## C40 TaGe$_{2}$(0001) slab, t$_{film}$ = 6.7 Å
DFT (PBEsol) results
avg. NN distance r$_{NN}$: 2.653 Å
distance between the top and bottom atomic planes of the slab: 4.805 Å
minimum nearest-neighbour distance: 2.568 Å

## Sn$_{3}$HfSe$_{8}$ (P2/m), S-on-Se substitution (site 3 of 4), 1/16 substitution
DFT (PBE) results
mean density of states in a window of roughly ±0.4 eV centred on E$_{F}$: 0.140 states/eV per atom